First-principles data

Task: estimate the r²SCAN result for Cd4GeS5 (I4/mmm) (on the lattice of Cd4SnS5) (remark: without LO-TO splitting).
Answer: highest optical phonon frequency at Γ 250 cm^-1

Q: What does HSE06 give for Cs2YbCl4 (I4/mmm) (+1.5% biaxial strain in the (001) plane, other dimensions held)?
A: The calculated band gap is 2.75 eV.

Q: What does PBEsol give for Zr₂AuP (Amm2, no. 38)?
A: The B0 is 156 GPa.

Q: What does PBEsol give for Al₂B (P3̄m1, no. 164)?
A: The density of states within about 0.2 eV of the Fermi energy is 0.272 states/eV per atom.

Task: estimate the PBEsol result for Mg₂SnSiN₄ (I4̄2m, no. 121).
Answer: direction-averaged hole mass mh (harmonic mean) 1.348 m0, Hill-averaged shear modulus GH 78.92 GPa, polycrystalline Young's modulus (Hill) 203.1 GPa, elastic stiffness constant C11 213.4 GPa and elastic stiffness constant C12 149.7 GPa

Task: estimate the r²SCAN result for caesium tellurate (Cs₂TeO₄) (I4̄2m, no. 121).
Answer: lowest zone-center optical phonon frequency (negative if imaginary) 23.07 cm^-1, average high-frequency dielectric constant 2.076, direction-averaged n(0) 1.441 and refractive index difference ne − no -0.009

Q: What does SG4 give for C₂BrNO (P1̄, no. 2)?
A: The average high-frequency dielectric constant is 2.398 and the direction-averaged n(0) is 1.548.

Task: estimate the DD-RSH-CAM result for Cu₂SnBr₆ (R3̄, no. 148) (under 4 GPa pressure).
Answer: calculated minimum direct band gap 2.757 eV

Q: What does SOGGA give for K2CdCl2Br2 (I4/mmm) (on the lattice of Rb2CdCl2Br2)?
A: The lowest zone-center optical phonon frequency (negative if imaginary) is 28.03 cm^-1, the average high-frequency dielectric constant is 3.018, the direction-averaged n(0) is 1.737 and the refractive index difference ne − no is 0.000.

Q: What does HSE06 give for CdIn2Te2Se2 (C2) (remark: without LO-TO splitting)?
A: The highest optical phonon frequency at Γ is 201 cm^-1.

Q: What does HSE06 give for Cs2SrCaI6 (Fm-3m)?
A: The volume per atom is 50.5 Å3/atom.

Q: What does PBEsol give for Hf2TiZr6Ag3 (Cmmm)?
A: The ΔEf is -0.09 eV atom⁻¹.

Q: What does PBEsol give for AgSbO2 (C2/c)?
A: The direction-averaged hole mass mh (harmonic mean) is 1.123 m0.

Q: What does PBEsol give for D019 Fe₃Ga?
A: The unit-cell parameter a is 5.093 Å, the lattice constant c is 4.112 Å, the crystallographic density Dx is 8.531 g/cm³, the ⟨dNN⟩ is 2.469 Å, the minimum distance from Fe to its nearest neighbors is 2.443 Å and the d_max from Fe to its first coordination shell is 2.649 Å.

Task: estimate the PBEsol result for PdIn₂ (I4/mcm, no. 140) (biaxially strained by -0.8% in the (100) plane).
Answer: lowest zone-center optical phonon frequency (negative if imaginary) 77.71 cm^-1

Task: estimate the r²SCAN result for Y3HfO (Pm-3m).
Answer: ρ(300 K) 56.0 μΩ cm

Task: estimate the HSE06 result for IrPdO₄ (Cmmm, no. 65) (biaxially strained by +0.75% in the (001) plane).
Answer: density of states within about 0.2 eV of the Fermi energy 0.117 states/eV per atom, spin polarization P close to the Fermi level -23.94 %, maximum spin magnetic moment on a single atom 0.594 μ_B, strain-induced change in total energy 1.537 meV atom⁻¹ and ⟨σ∥⟩ (tension positive) 3.093 GPa

Task: estimate the LDA result for MoRhNi (P6₃/mmc, no. 194) (remark: doubtful).
Answer: ΔEf 0.05 eV atom⁻¹

Task: estimate the PBEsol+DMFT result for NbW (Pm-3m).
Answer: largest persistent d-electron local moment in the paramagnet 0.034 μ_B, maximum equal-time d-shell moment 1.703 μ_B and ratio of the quasiparticle effective mass to the band mass 1.031

Task: estimate the MACE-MPA-0 (machine-learned potential) result for AgCuAl2O4 (P-6m2) (-3.6% biaxial strain in the (0001) plane, other dimensions held).
Answer: strain-induced change in total energy 37.19 meV atom⁻¹ and ⟨σ∥⟩ (tension positive) -16.72 GPa

Task: estimate the HSE06 result for SrPb₂O₂Cl₂ (C2/m, no. 12).
Answer: calculated minimum direct band gap 3.489 eV

Task: estimate the HSE06+D3(BJ) result for ZrTeSeCl2 (Cm).
Answer: calculated band gap 0.92 eV

Task: estimate the PBEsol result for Zr2Cu2GaAl (P-6m2) (on the lattice of Zr2Pt2GaAl).
Answer: density of states within about 0.2 eV of the Fermi energy 0.708 states/eV per atom, intraband plasma frequency ωp (isotropic average) 4.803 eV, intraband plasma energy for polarisation parallel to the basal plane 2.650 eV, c-axis Drude plasma frequency 7.428 eV, bulk resistivity × MFP, directional mean 10.09 10⁻¹⁶ Ω m² and in-plane ρλ product 30.52 10⁻¹⁶ Ω m²

Task: estimate the PBEsol result for MgTiCu₂ (P4/mmm, no. 123).
Answer: elastic stiffness constant C12 93.02 GPa, elastic stiffness constant C13 79.72 GPa, elastic stiffness constant C33 144.2 GPa, elastic stiffness constant C44 62.25 GPa, maximum spin magnetic moment on a single atom 0.264 μ_B and intraband plasma frequency ωp (isotropic average) 4.663 eV